{"compound": "SiH4/a-Al2O3 (7.2 F nm⁻²)", "system": "coverage 0.90 per nm², intact", "method": "HSE06-D3//r2SCAN+rVV10", "remark": "not checked against measurements; one small patch, and a learned potential made the glass; the surface is metastable, as it has a lower form", "adsorption energy E_ads (negative = exothermic) [eV]": -0.52}
{"compound": "MeOH adsorbed on hydroxylated monoclinic HfO2(001), with 7.6 bridging OH per nm²", "system": "coverage 0.95 per nm², intact", "method": "rev-vdW-DF2//r2SCAN+rVV10", "remark": "not checked against measurements", "adsorption energy E_ads (negative = exothermic) [eV]": -0.99}
{"compound": "SiCl4 adsorbed on fluorinated bixbyite In2O3(111), with 3.4 bridging F per nm²", "system": "coverage 0.56 per nm², intact", "method": "RPA+rSE@PBEsol//r2SCAN+rVV10", "remark": "not checked against measurements; at best metastable, as a reacted form is lower in r2SCAN+rVV10; a bond of the surface opens", "adsorption energy E_ads (negative = exothermic) [eV]": -0.88}
{"compound": "HfCl4 on GaAs(110) with every top Ga capped by one OH and every top As capped by one H", "system": "coverage 0.74 per nm², intact", "method": "HSE06-D3//r2SCAN+rVV10", "remark": "not checked against measurements; the surface is metastable, as it has a lower form; at best metastable, as a reacted form is lower in r2SCAN+rVV10", "adsorption energy E_ads (negative = exothermic) [eV]": -1.86}
{"compound": "Al(NMe2)3 adsorbed on α-cristobalite SiO2(101) with 4.9 single silanols per nm²", "system": "coverage 0.61 per nm², intact", "method": "rev-vdW-DF2//r2SCAN+rVV10", "remark": "the same calculation in r2SCAN+rVV10 missed its lab check; counts from the monomer, though the vapour can be largely dimers; at best metastable, as a reacted form is lower in r2SCAN+rVV10", "adsorption energy E_ads (negative = exothermic) [eV]": -1.43}
{"compound": "Zr(NEtMe)4 adsorbed on Si(100)-(2×1), with one OH and one H on each dimer, and every OH on the same side of the row", "system": "coverage 0.42 per nm², intact", "method": "HSE06-D3//r2SCAN+rVV10", "remark": "not checked against measurements; at best metastable, as a reacted form is lower in r2SCAN+rVV10", "adsorption energy E_ads (negative = exothermic) [eV]": -1.14}
{"compound": "O3 adsorbed on θ-TaN(0001), with a full layer of NH in the places of the next N", "system": "coverage 1.12 per nm², intact", "method": "r2SCAN+rVV10", "remark": "not checked against measurements; an idealized termination; at best metastable, as a reacted form is lower in r2SCAN+rVV10", "adsorption energy E_ads (negative = exothermic) [eV]": -1.31}
{"compound": "acetylacetone (enol) adsorbed on diamond(100)-(2×1), with one H on each dimer atom", "system": "coverage 0.99 per nm², intact", "method": "RPBE-D3//r2SCAN+rVV10", "remark": "not checked against measurements", "adsorption energy E_ads (negative = exothermic) [eV]": -0.48}
{"compound": "SiI4 adsorbed on the clean C54 TiSi2(001) surface", "system": "coverage 0.64 per nm², intact", "method": "optB88-vdW", "remark": "not checked against measurements; partly dissociated, with a bond stretched by over 18%; the thin slab distorts; the surface is metastable, as it has a lower form; at best metastable, as a reacted form is lower in r2SCAN+rVV10; a bond of the surface opens", "adsorption energy E_ads (negative = exothermic) [eV]": -3.63}
{"compound": "CH3* on Cu(111)", "method": "optB88-vdW//rev-vdW-DF2", "remark": "the same calculation in rev-vdW-DF2 missed its lab check", "E_ads (negative if bound) [eV]": -1.55, "formation energy relative to CH4(g) and H2(g) [eV]": 0.86}
{"compound": "MoO2Cl2 on the (110) surface of molybdenum precovered with 10.7 NH species per nm²", "system": "1.12 nm² cell", "method": "r2SCAN+rVV10//rev-vdW-DF2", "remark": "the same calculation in rev-vdW-DF2 missed its lab check on clean surfaces; the layer rearranges into a higher form than its reference, and a lower one may exist", "E_ads (negative if bound) [eV]": -3.17}
{"compound": "NO/Ru(0001) with 1.3 preadsorbed C6H5C2H5 per nm²", "system": "1.59 nm² cell, PhEt: ethylbenzene", "method": "r2SCAN+rVV10//rev-vdW-DF2", "remark": "the same calculation in rev-vdW-DF2 missed its lab check on clean surfaces", "E_ads (negative if bound) [eV]": -3.08}
{"compound": "ZnEt2 adsorbed on bare AlN(10-10)", "system": "coverage 0.59 per nm², intact", "method": "ωB97M-V//r2SCAN+rVV10", "remark": "not checked against measurements; at best metastable, as a reacted form is lower in r2SCAN+rVV10", "adsorption energy E_ads (negative = exothermic) [eV]": -2.37}
{"compound": "Sn(NMe2)4 adsorbed on β-Si3N4(0001) with 6.0 NH2 and 6.0 NH per nm²", "system": "coverage 0.67 per nm², intact", "method": "rev-vdW-DF2//r2SCAN+rVV10", "remark": "not checked against measurements", "adsorption energy E_ads (negative = exothermic) [eV]": -0.79}
{"compound": "C2H6* on Ir(111)", "method": "RPBE//rev-vdW-DF2", "remark": "the same calculation in rev-vdW-DF2 missed its lab check", "E_ads (negative if bound) [eV]": 0.22, "formation energy relative to CH4(g) and H2(g) [eV]": 1.05}
{"compound": "SiH2I2 on unpassivated NiAl(110)", "system": "coverage 1.08 per nm², intact", "method": "rev-vdW-DF2", "remark": "the same calculation in r2SCAN+rVV10 missed its lab check; partly dissociated, with a bond stretched by over 18%", "adsorption energy E_ads (negative = exothermic) [eV]": -1.92}
{"compound": "Zn(C2H5)(dmap) adsorbed on Ni(111)", "system": "dmap: 1-dimethylamino-2-propoxide", "method": "optB88-vdW//rev-vdW-DF2", "remark": "the same calculation in rev-vdW-DF2 missed its lab check", "E_ads (negative if bound) [eV]": -2.45, "formation energy with Zn(s), CH4(g), H2O(g), NH3(g) and H2(g) as reference species [eV]": 3.82}
{"compound": "benzene adsorbed on bare anatase TiO2(101)", "system": "coverage 0.86 per nm², intact", "method": "rev-vdW-DF2//r2SCAN+rVV10", "adsorption energy E_ads (negative = exothermic) [eV]": -0.49}
{"compound": "PhSH adsorbed on TiN(111), with a full layer of NH in the places of the next N", "system": "coverage 1.08 per nm², intact", "method": "r2SCAN+rVV10", "remark": "not checked against measurements; an idealized termination", "adsorption energy E_ads (negative = exothermic) [eV]": -0.62}
{"compound": "GaMe3 adsorbed on fluorinated β-Ga2O3(010), with 2.9 terminal F and 8.7 bridging F per nm²", "system": "coverage 0.73 per nm², intact", "method": "ωB97M-V//r2SCAN+rVV10", "remark": "not checked against measurements; partly dissociated, with a bond stretched by over 18%; the surface is metastable, as it has a lower form; at best metastable, as a reacted form is lower in r2SCAN+rVV10", "adsorption energy E_ads (negative = exothermic) [eV]": -1.28}
{"compound": "Al(N(CH3)2)Br2 adsorbed on Al-terminated Al3Ta(110)", "method": "rev-vdW-DF2", "remark": "this method missed its lab check", "E_ads (negative if bound) [eV]": -2.83, "formation energy with Al(s), HBr(g), CH4(g), NH3(g) and H2(g) as reference species [eV]": -3.35}
{"compound": "SiH2F2(ads) on the mixed Mo–Si termination of tetragonal MoSi2(110)", "method": "optB88-vdW//rev-vdW-DF2", "remark": "the same calculation in rev-vdW-DF2 missed its lab check", "E_ads (negative if bound) [eV]": -1.14, "formation energy referenced to gas-phase HF, SiH4 and H2 [eV]": -3.72}
{"compound": "NH2 on pristine hexagonal wurtzite ZnO(10-10)", "system": "coverage 0.75 per nm², intact", "method": "rev-vdW-DF2//r2SCAN+rVV10", "remark": "not checked against measurements; a self-trapped state could be lower; the gap nearly closes, so it's sensitive to the cell and method", "adsorption energy E_ads (negative = exothermic) [eV]": -1.68}
{"compound": "RuO4 on W(110) precovered with 0.5 ML O in threefold hollow sites, (2×1) cell", "system": "coverage 0.88 per nm², intact", "method": "r2SCAN+rVV10", "remark": "not checked against measurements; at best metastable, as a reacted form is lower in r2SCAN+rVV10", "adsorption energy E_ads (negative = exothermic) [eV]": -4.05}
{"compound": "Hf(NEtMe)4 adsorbed on a free monolayer of MoS2, with one top S in 16 missing", "system": "coverage 0.72 per nm², intact", "method": "RPBE-D3//r2SCAN+rVV10", "remark": "not checked against measurements; the gap nearly closes, so it's sensitive to the cell and method", "adsorption energy E_ads (negative = exothermic) [eV]": -1.08}
{"compound": "HBr on H-terminated 4H-SiC(0001), all top-layer Si dangling bonds capped by H", "system": "coverage 1.02 per nm², intact", "method": "HSE06-D3//r2SCAN+rVV10", "remark": "not checked against measurements", "adsorption energy E_ads (negative = exothermic) [eV]": -0.20}
{"compound": "SiF4 on H-terminated Si0.5Ge0.5(100)-(2×1), with one H per dimer atom", "system": "coverage 0.82 per nm², intact", "method": "HSE06-D3//r2SCAN+rVV10", "remark": "not checked against measurements; one random arrangement of the alloy", "adsorption energy E_ads (negative = exothermic) [eV]": -0.28}